First-principles data

DFT-HSE06 run on near-interface arsenic vacancy at the Al2O3/In0.5Ga0.5As(001) interface with cation termination, 2.0 Å into the In0.5Ga0.5As from interface 1, the upper cation-terminated (001) face of In0.5Ga0.5As against Al2O3, at a site bonded to 2 Ga + 2 In (remark: one site in one model; shallow levels aren't counted; includes a wider rearrangement of the stack) finished: stable charge from the valence band maximum to the conduction band minimum of In0.5Ga0.5As = 1 e